DFT results

When an O atom (bonded to 1 In, 1 Ga and 1 Zn; 2.80 Å from the defect) at interstitial H (charge -1; as H on metal; nearest metals Ga at 1.6 Å, In at 2.9 Å, Zn at 2.9 Å, In at 3.1 Å and Zn at 3.1 Å) in amorphous InGaZnO4 with a low mass density of 4.75 g cm⁻³ is calculated with HSE06 on r2SCAN geometries (remark: such values missed their lab check; a learned potential made the glass; the structure isn't a minimum in HSE06; usually not the lowest form at this charge; includes a lasting rearrangement of the glass), the oxygen-17 quadrupolar coupling C_Q is 5.45 MHz.